Formula & Space group & Case & Theory & Remark & Result \\
\hline
Ag4TeS5 & I4/m, no. 87 & - & LDA (VWN) & - & density of states within about 0.4 eV of the Fermi energy 0.464 states/eV per atom \\
V15Pt intermetallic & Pm-3m, no. 221 & Pt_{V}× defect (site 1 of 4), simulation box of 32 atoms & r2SCAN+SOC & - & density of states within about 0.4 eV of the Fermi energy 1.173 states/eV per atom \\
Sr2PtNi3Ge4 (strontium platinum nickel germanide) & P-4m2, no. 115 & Sr_{i}× defect, simulation box of 30 atoms & HSE12 & - & density of states within about 0.4 eV of the Fermi energy 0.290 states/eV per atom \\
CrN (chromium nitride) & I4/mmm, no. 139 & Ni_{Cr} defect, 1/16 substitution & DFT (r2SCAN) & - & density of states within about 0.4 eV of the Fermi energy 0.362 states/eV per atom; spin polarisation of the electronic states near the Fermi level -1.35 %; total spin magnetic moment of the cell 1.375 μ_B; max. atomic spin moment ms 2.450 μ_B \\
Hf6CuAs2 (hafnium copper arsenide) & P31m, no. 157 & - & optB86b-vdW & - & density of states within about 0.4 eV of the Fermi energy 0.709 states/eV per atom \\
ZrTi2PdSi4 & Pm & Ge substituting for Si (next to 2 Pd, 2 Si and 4 Ti), 6.25% Ge & DFT (LDA) & - & density of states within about 0.4 eV of the Fermi energy 0.516 states/eV per atom \\
LaCoC & P42/mmc & - & hybrid DFT (HSE06) & doubtful: the k-mesh, or the interpolation on it, may be too coarse & density of states within about 0.4 eV of the Fermi energy 0.398 states/eV per atom \\
ScIr2NiB (scandium iridium nickel boride) & P4/mmm, no. 123 & B_{Ni}× defect, simulation box of 30 atoms & DFT (r2SCAN) & - & density of states within about 0.4 eV of the Fermi energy 0.301 states/eV per atom \\
La4Sn3 intermetallic & I-43d, no. 220 & Sb_{Sn} defect, 1/12 substitution & HISS & - & density of states within about 0.4 eV of the Fermi energy 0.521 states/eV per atom \\
La3IrIn3Sn2 intermetallic & P31m, no. 157 & - & hybrid DFT (HSE06) & - & density of states within about 0.4 eV of the Fermi energy 0.268 states/eV per atom \\
Cu2HgSnS2Te2 & C2, no. 5 & Cu_{i}× defect, simulation box of 32 atoms & hybrid DFT (HSE06) & doubtful: the average over energy may be far from the value at the Fermi level itself, and can even change the other way & density of states within about 0.4 eV of the Fermi energy 0.113 states/eV per atom \\
BaPt2P2 (barium platinum phosphide) & I4/mmm, no. 139 & P_{Pt}× defect, simulation box of 25 atoms & HISS & - & density of states within about 0.4 eV of the Fermi energy 0.216 states/eV per atom \\
L12 TaRh3 & Pm-3m & Ru substituting for Ta, 1 in 8 & DFT-PBEsol & - & density of states within about 0.4 eV of the Fermi energy 0.746 states/eV per atom \\
Ru3Sn2S2 (ruthenium tin sulfide) & R-3m, no. 166 & Sn_{Ru}× defect, simulation box of 28 atoms & HISS & - & density of states within about 0.4 eV of the Fermi energy 0.351 states/eV per atom \\
Ir4CuAl2Ga intermetallic & Fmm2, no. 42 & - & DFT-PBEsol & - & density of states within about 0.4 eV of the Fermi energy 0.398 states/eV per atom; alloy formation enthalpy from the I4/mmm parent compounds Ir4CuGa3 and Ir4CuAl3 4.262 meV atom⁻¹ \\
HfTi2Si2 (hafnium titanium silicide) & P4/mbm, no. 127 & V_{Ti}× defect, simulation box of 30 atoms & r2SCAN+SOC & - & density of states within about 0.4 eV of the Fermi energy 0.689 states/eV per atom \\
SrRhGa6 & P4/mmm & neutral Sr vacancy, 32-atom cell & DFT (r2SCAN) & - & density of states within about 0.4 eV of the Fermi energy 0.359 states/eV per atom \\
Sc2MoGa5 intermetallic & I4mm, no. 107 & Mg_{Sc} defect, 1/8 substitution & hybrid DFT (HSE06) & - & density of states within about 0.4 eV of the Fermi energy 0.295 states/eV per atom \\
TiCuAl2 & P1 & neutral Cu-on-Al antisite (next to 9 Al and 3 Cu), 36-atom cell & hybrid DFT (HSE06) & - & density of states within about 0.4 eV of the Fermi energy 0.511 states/eV per atom \\
Ti2MnRh2CuGa2 & P-4m2, no. 115 & Mn_{Rh}× defect (8-fold site), simulation box of 32 atoms & DFT (r2SCAN) & - & density of states within about 0.4 eV of the Fermi energy 0.415 states/eV per atom \\
HfMoN & P3m1 & neutral Hf vacancy, 27-atom cell & TPSS & - & density of states within about 0.4 eV of the Fermi energy 0.479 states/eV per atom \\
Fe3Al intermetallic & I4/mmm, no. 139 & Ge_{Al} defect, 1/8 substitution & DFT-PBEsol & - & density of states within about 0.4 eV of the Fermi energy 1.000 states/eV per atom; spin polarisation of the electronic states near the Fermi level -22.71 %; total spin magnetic moment of the cell 45.14 μ_B; max. atomic spin moment ms 2.395 μ_B \\
pyrite-type RuO2 & - & W_{Ru} defect, 1/8 substitution & r2SCAN+SOC & - & density of states within about 0.4 eV of the Fermi energy 0.564 states/eV per atom \\
MoAl5 intermetallic & R-3c, no. 167 & Ag_{Mo} defect, 25% Ag-doped & DFT (LDA) & - & density of states within about 0.4 eV of the Fermi energy 0.387 states/eV per atom \\
Nb2MoRu intermetallic & P4/mmm, no. 123 & V_{Mo}× defect, simulation box of 32 atoms & DFT-PBEsol & - & density of states within about 0.4 eV of the Fermi energy 0.596 states/eV per atom \\
cubic Laves phase CaRh2 & - & N_{i}× defect, simulation box of 24 atoms & LAK & - & density of states within about 0.4 eV of the Fermi energy 0.749 states/eV per atom \\
La5P4S & C2/m & As substituting for P (site 1 of 2), 1 in 12 & DFT (r2SCAN) & - & density of states within about 0.4 eV of the Fermi energy 0.232 states/eV per atom \\
BaZn3P3 & Pm-3n & Cd substituting for Zn, 1 in 12 & BEEF-vdW & - & density of states within about 0.4 eV of the Fermi energy 0.190 states/eV per atom \\
HfNi2Si2 (hafnium nickel silicide) & I4/mmm, no. 139 & Fe_{Si} defect, 1/10 substitution & hybrid DFT (HSE06) & - & density of states within about 0.4 eV of the Fermi energy 0.337 states/eV per atom; spin polarisation of the electronic states near the Fermi level -8.88 %; total spin magnetic moment of the cell 6.818 μ_B; max. atomic spin moment ms 3.269 μ_B \\
Au12CuIn3 intermetallic & P4/mmm, no. 123 & - & WC & - & density of states within about 0.4 eV of the Fermi energy 0.323 states/eV per atom \\
Zr3PdAu2Zn3 intermetallic & P-62m, no. 189 & H_{i}× defect, simulation box of 27 atoms & DFT (r2SCAN) & - & density of states within about 0.4 eV of the Fermi energy 0.579 states/eV per atom \\
In3Ga3N4As2 & Cm, no. 8 & - & hybrid DFT (HSE06) & - & density of states within about 0.4 eV of the Fermi energy 0.053 states/eV per atom \\